Computed values

compound  space group  case  functional  remark  critical defect density n$_{c}$ for a 10% loss of lattice thermal conductivity (LTC) at room temperature [per cm³]  critical defect density n$_{c}$ for a 50% loss of lattice thermal conductivity (LTC) at room temperature [per cm³]
monoclinic HfO$_{2}$  P2$_{1}$/c, monoclinic  P$_{\mathrm{O}}$, threefold O site, charge -1, P relaxed off the site, no free-carrier scattering, averaged over directions  PBEsol (partly with r2SCAN force constants) + T-matrix and Boltzmann transport  the same calculation in r2SCAN missed its lab check on dopants that give free carriers; the defect's scattering is probably a little low; the host's anharmonic force constants fit less well than usual  3.2e+19  5e+20
zincblende ZnSe  -  Sb$_{\mathrm{Zn}}$, charge +1, no free-carrier scattering  r2SCAN + T-matrix and Boltzmann transport  this method missed its lab check on dopants that give free carriers; the defect's scattering is probably a little low  4.4e+18  1.1e+20
4H-SiC  -  Al$_{\mathrm{C}}$, 4H polytype, hexagonal (h) C site, charge +3, 2 unpaired electrons, Al relaxed off the site, like an interstitial beside a vacancy, no free-carrier scattering, averaged over directions  r2SCAN + T-matrix and Boltzmann transport  this method missed its lab check on dopants that give free carriers; the defect's scattering is probably a little low; leaves out scattering by the defect's spin or reorientation  1.8e+18  3.8e+19